the aqueous cleavage of the Si-H bond of Si(OSiH3)(SiH3)(OH)-H (a cluster model of silicon with oxygen) by HF, 3 further explicit waters, etchant at 1 mol/L, associative path by PBE0-D3(BJ)/SMD//B3LYP-D4 (remark: this method missed its lab check) => maximum Gibbs energy rise from the reactants or any minimum to a later transition state at 25 °C 65.5 kJ mol⁻¹, log10 of the Eyring rate constant per bond (s⁻¹) at 25 °C and 1 M etchant 1.3
breaking of the Si-N bond by OH⁻(aq) in SiN_x modeled as the cluster Si(OH)<sub>3</sub>-NH<sub>2</sub>, 1 further explicit water, etchant at 1 mol/L, associative path by PBE0-D3(BJ)/SMD//B3LYP-D4 (remark: this method missed its lab check; with so few waters the separated reactants lie too high, so the etchant seems too reactive; ωB97M-V's Si-N barriers are far below those from measured etch rates) => maximum Gibbs energy rise from the reactants or any minimum to a later transition state at 25 °C 52.8 kJ mol⁻¹, log10 of the Eyring rate constant per bond (s⁻¹) at 25 °C and 1 M etchant 3.5
aqueous reaction of H<sub>3</sub>PO<sub>4</sub> with B(OH)<sub>2</sub>-OSi(OH)<sub>3</sub> (a model cluster for borosilicate glass) that breaks the B–O bond, 2 additional explicit H₂O, etchant at 1 mol L⁻¹, associative reaction path by LC-ωPBE-D3(BJ)/SMD//B3LYP-D4 (remark: this method missed its lab check) => maximum Gibbs energy rise from the reactants or any minimum to a later transition state at 25 °C 54.1 kJ mol⁻¹, log10 of the Eyring rate constant per bond (s⁻¹) at 25 °C and 1 M etchant 3.3
aqueous oxidation of the Ge-Ge bond of Ge(SiH3)2(OH)-GeH3 (a cluster model of SiGe) by HO2⁻, 3 addl. explicit H2O, 1 M etchant, alt. path (not lowest found), stepwise oxidation by ωB97M-V/C-PCM//B3LYP-D4 (remark: this method missed its lab check; ωB97M-V's barriers for Ge and SiGe are far above those from measured etch rates) => maximum Gibbs energy rise from the reactants or any minimum to a later transition state at 25 °C 73.1 kJ mol⁻¹
aqueous oxidation of the Si-H bond of Si(SiH3)3-H (a cluster model of silicon) by H2O2 with HF, one-step oxidation by 1 molar preassociated etchant with 3 added explicit waters by ωB97M-V/SMD//B3LYP-D4 (remark: this method missed its lab check; B3LYP-D4 and ωB97M-V disagree, so the saddle may be misplaced; probably too high, as this functional overestimates saddles with a long O-O bond) => maximum Gibbs energy rise from the reactants or any minimum to a later transition state at 25 °C 163.5 kJ mol⁻¹, log10 of the Eyring rate constant per bond (s⁻¹) at 25 °C and 1 M preassociated etchant -15.9
the aqueous cleavage of the Si-Cl bond of Si(OSiH3)(OH)2-Cl (a cluster model of SiO2 with leftover Cl) by HF, 3 further explicit waters, etchant at 1 mol/L, an alternative to the lowest path found, direct path with no adduct by ωB97M-V/SMD//B3LYP-D4 (remark: this method missed its lab check) => maximum Gibbs energy rise from the reactants or any minimum to a later transition state at 25 °C 47.1 kJ mol⁻¹
cleavage of the Ge–H bond in the SiGe cluster model GeH<sub>2</sub>(SiH<sub>3</sub>)-H by aqueous F⁻, 3 additional explicit water molecules, 1 M etchant, direct pathway without adduct formation by r2SCAN-D4/SMD//B3LYP-D4 (remark: this method missed its lab check; ωB97M-V's barriers for Ge and SiGe are far above those from measured etch rates) => maximum Gibbs energy rise from the reactants or any minimum to a later transition state at 25 °C 162.6 kJ mol⁻¹, log10 of the Eyring rate constant per bond (s⁻¹) at 25 °C and 1 M etchant -15.7
HF<sub>2</sub>⁻ attack on Si(GeH<sub>3</sub>)<sub>2</sub>(SiH<sub>3</sub>)–H (molecular model of SiGe) in water with rupture of the Si–H bond, 3 additional explicit H₂O, etchant at 1 mol L⁻¹, associative reaction path by PBE0-D3(BJ)/SMD//B3LYP-D4 (remark: this method missed its lab check) => maximum Gibbs energy rise from the reactants or any minimum to a later transition state at 25 °C 91.1 kJ mol⁻¹, log10 of the Eyring rate constant per bond (s⁻¹) at 25 °C and 1 M etchant -3.2
aqueous Si-N scission with the HF/H<sub>3</sub>O⁺ pair as the etchant (Si(NH<sub>2</sub>)<sub>3</sub>-NHCH<sub>3</sub> cluster for SiCN), 3 additional explicit water molecules, 1 M preassociated etchant, associative pathway by r2SCAN-D4/SMD//B3LYP-D4 (remark: this method missed its lab check; probably overstates the barrier, as another protonated group would leave first; ωB97M-V's Si-N barriers are far below those from measured etch rates) => maximum Gibbs energy rise from the reactants or any minimum to a later transition state at 25 °C 43.2 kJ mol⁻¹, log10 of the Eyring rate constant per bond (s⁻¹) at 25 °C and 1 M preassociated etchant 5.2
aqueous cleavage of the B-O bond of B(OH)2-OSi(OH)3 (a cluster model of borosilicate glass) by HF with HCl, 3 additional explicit water molecules, 1 M preassociated etchant, associative pathway by LC-ωPBE-D3(BJ)/SMD//B3LYP-D4 (remark: this method missed its lab check) => maximum Gibbs energy rise from the reactants or any minimum to a later transition state at 25 °C 38.9 kJ mol⁻¹, log10 of the Eyring rate constant per bond (s⁻¹) at 25 °C and 1 M preassociated etchant 6.0
acidic hydrolysis of Ge(OH)<sub>3</sub>-OSiH<sub>3</sub> (model cluster for the oxide of SiGe) at its Ge–O bond using H<sub>3</sub>O⁺ in aqueous medium, 3 extra explicit H2O, [etchant] = 1 M, associative alternative to the lowest pathway found by r2SCAN-D4/SMD//B3LYP-D4 (remark: this method missed its lab check; probably too high, as the hydronium must stay beside the bond) => maximum Gibbs energy rise from the reactants or any minimum to a later transition state at 25 °C 58.5 kJ mol⁻¹
aqueous cleavage of the Ga-O bond of Ga(OH)2(H2O)-OSn(OH)3 (a cluster model of an oxide of In, Ga, Zn or Sn, such as IGZO or ITO) by water, hydrolysis pathway, in pure water, 3 extra water molecules treated explicitly by ωB97M-V/SMD//B3LYP-D4 (remark: this method missed its lab check; the metal has fewer neighbors than in many solids, so may react far more easily than its film; the metal may hold too few waters; ωB97M-V's barriers on metals are below measured ones; forms with a further bridge, which can be much lower, were left out) => maximum Gibbs energy rise from the reactants or any minimum to a later transition state at 25 °C 28.7 kJ mol⁻¹, log10 of the pseudo-first-order Eyring rate constant per bond in s⁻¹ at 25 °C in pure water 7.8
aqueous cleavage of the Si-O bond of Si(OSi(OH)3)2(OH)-OSi(OH)3 (a cluster model of SiO2) by HF2⁻, 3 extra explicit H2O, [etchant] = 1 M, associative alternative to the lowest pathway found by LC-ωPBE-D3(BJ)/SMD//B3LYP-D4 (remark: this method missed its lab check) => maximum Gibbs energy rise from the reactants or any minimum to a later transition state at 25 °C 56.7 kJ mol⁻¹
HF<sub>2</sub>⁻ attack on a Si(OSiH<sub>3</sub>)(OH)F-OSiH<sub>3</sub> cluster representing SiO<sub>2</sub> with Si–O bond rupture in aqueous medium, 3 additional explicit H₂O, etchant at 1 mol L⁻¹, associative reaction path by r2SCAN-D4/SMD//B3LYP-D4 (remark: this method missed its lab check) => maximum Gibbs energy rise from the reactants or any minimum to a later transition state at 25 °C 37.1 kJ mol⁻¹, log10 of the Eyring rate constant per bond (s⁻¹) at 25 °C and 1 M etchant 6.3
the aqueous cleavage of the Si-N bond of Si(NH2)3-NH2 (a cluster model of silicon nitride) by HF with H3O⁺, 3 further explicit waters, etchant at 1 mol/L, its parts already together, an alternative to the lowest path found, associative path by PBE0-D3(BJ)/SMD//B3LYP-D4 (remark: this method missed its lab check; ωB97M-V's Si-N barriers are far below those from measured etch rates) => maximum Gibbs energy rise from the reactants or any minimum to a later transition state at 25 °C 37.4 kJ mol⁻¹
the aqueous cleavage of the Ge-Si bond of Ge(SiH3)F2-SiH3 (a cluster model of SiGe) by HF2⁻, 3 further explicit waters, etchant at 1 mol/L, associative path by PBE0-D3(BJ)/SMD//B3LYP-D4 (remark: this method missed its lab check; B3LYP-D4 and ωB97M-V disagree, so the saddle may be misplaced; ωB97M-V's barriers for Ge and SiGe are far above those from measured etch rates) => maximum Gibbs energy rise from the reactants or any minimum to a later transition state at 25 °C 146.4 kJ mol⁻¹, log10 of the Eyring rate constant per bond (s⁻¹) at 25 °C and 1 M etchant -12.9
the aqueous cleavage of the Si-N bond of SiH(NH2)2-NHSiH3 (a cluster model of hydrogen-rich nitride or polysilazane) by HF2⁻, 3 further explicit waters, etchant at 1 mol/L, an alternative to the lowest path found, associative path by ωB97M-V/C-PCM//B3LYP-D4 (remark: this method missed its lab check; ωB97M-V's Si-N barriers are far below those from measured etch rates) => maximum Gibbs energy rise from the reactants or any minimum to a later transition state at 25 °C 91.1 kJ mol⁻¹
the aqueous cleavage of the Si-Ge bond of SiH(GeH3)2-GeH3 (a cluster model of SiGe) by OH⁻, 3 further explicit waters, etchant at 1 mol/L, associative path by PBE0-D3(BJ)/SMD//B3LYP-D4 (remark: this method missed its lab check; ωB97M-V's barriers for Ge and SiGe are far above those from measured etch rates) => maximum Gibbs energy rise from the reactants or any minimum to a later transition state at 25 °C 60.9 kJ mol⁻¹, log10 of the Eyring rate constant per bond (s⁻¹) at 25 °C and 1 M etchant 2.1
Hf–N hydrolysis step in wet etching of surface-oxidized hafnium nitride by aqueous acid (H<sub>3</sub>O⁺ on the Hf(OH)<sub>3</sub>-NHHf(OH)<sub>3</sub> cluster), 3 additional explicit water molecules, 1 M etchant, hydrolysis by PBE0-D3(BJ)/SMD//B3LYP-D4 (remark: this method missed its lab check; rough, as its top isn't a saddle; the metal has fewer neighbors than in many solids, so may react far more easily than its film; the metal may hold too few waters; ωB97M-V's barriers on metals are below measured ones; forms with a further bridge, which can be much lower, were left out) => maximum Gibbs energy rise from the reactants or any minimum to a later transition state at 25 °C 53.4 kJ mol⁻¹, log10 of the Eyring rate constant per bond (s⁻¹) at 25 °C and 1 M etchant 3.4
the aqueous cleavage of the Si-Si bond of SiH3-SiH3 (a cluster model of silicon) by HF with acetic acid, 3 further explicit waters, etchant at 1 mol/L, its parts already together, direct path with no adduct by r2SCAN-D4/SMD//B3LYP-D4 (remark: this method missed its lab check) => maximum Gibbs energy rise from the reactants or any minimum to a later transition state at 25 °C 105.3 kJ mol⁻¹, log10 of the Eyring rate constant per bond (s⁻¹) at 25 °C and 1 M preassociated etchant -5.7
Ge-Ge bond-breaking step in germanium etching by aqueous F⁻ (cluster model GeH(GeH<sub>3</sub>)(OH)-GeH<sub>3</sub>), 3 extra explicit H2O, [etchant] = 1 M, associative alternative to the lowest pathway found by r2SCAN-D4/SMD//B3LYP-D4 (remark: this method missed its lab check; rough, as a constrained structure stands in for a saddle; ωB97M-V's barriers for Ge and SiGe are far above those from measured etch rates) => maximum Gibbs energy rise from the reactants or any minimum to a later transition state at 25 °C 112.7 kJ mol⁻¹
the aqueous cleavage of the Ga-O bond of [Ga(OH)3-OSi(OH)3]⁻ (a cluster model of a silicate of Ga) by HF with H3O⁺, 3 further explicit waters, etchant at 1 mol/L, its parts already together, a path on which the metal first binds the new group by LC-ωPBE-D3(BJ)/SMD//B3LYP-D4 (remark: this method missed its lab check; the metal has fewer neighbors than in many solids, so may react far more easily than its film; the metal may hold too few waters; ωB97M-V's barriers on metals are below measured ones; forms with a further bridge, which can be much lower, were left out) => maximum Gibbs energy rise from the reactants or any minimum to a later transition state at 25 °C 27.3 kJ mol⁻¹, log10 of the Eyring rate constant per bond (s⁻¹) at 25 °C and 1 M preassociated etchant 8.0
Si–Ge scission by HF<sub>2</sub>⁻(aq) in SiGe underneath its native oxide (cluster model: Si(OSiH<sub>3</sub>)<sub>2</sub>(GeH<sub>3</sub>)-GeH<sub>3</sub>), 3 additional explicit H₂O, etchant at 1 mol L⁻¹, associative reaction path by PBE0-D3(BJ)/SMD//B3LYP-D4 (remark: this method missed its lab check; ωB97M-V's barriers for Ge and SiGe are far above those from measured etch rates) => maximum Gibbs energy rise from the reactants or any minimum to a later transition state at 25 °C 55.3 kJ mol⁻¹, log10 of the Eyring rate constant per bond (s⁻¹) at 25 °C and 1 M etchant 3.1
aqueous-phase hydrolysis of the Si-Sn linkage by water in the SiH<sub>3</sub>-SnH<sub>3</sub> cluster representing SiGeSn, +3 explicit H2O, pure H2O, direct, no adduct by LC-ωPBE-D3(BJ)/SMD//B3LYP-D4 (remark: this method missed its lab check) => maximum Gibbs energy rise from the reactants or any minimum to a later transition state at 25 °C 92.0 kJ mol⁻¹, log10 of the pseudo-first-order Eyring rate constant per bond in s⁻¹ at 25 °C in pure water -3.3